When orthorhombic SnHfS3 (No. 62) is calculated with r2SCAN+rVV10 with HSE06 band edges, the p type limit above valence band is 0.03 eV and the n type limit below conduction band is -0.02 eV.
When triclinic Hf3Y4O12 (No. 2) is calculated with r2SCAN with HSE06 band edges, the p type limit above valence band is 2.00 eV and the n type limit below conduction band is 1.41 eV.